Cs2I6MnSr [Fm-3m, No. 225] by PBEsol+DMFT → theoretical energy gap 4.1 eV